Computed values

Br segregated at the Σ9 (114)[1$\bar{1}$0] symmetric tilt grain boundary in bcc Mo, A = 0.84 nm² per solute by r²SCAN (remark: only its sign was checked against measurements) -> Rice-Wang change in the work of separation per solute atom (negative if embrittling) (solute left where the cleavage finds it) -3.93 eV, change in the work of separation per area (solute left where the cleavage finds it) -0.75 J/m²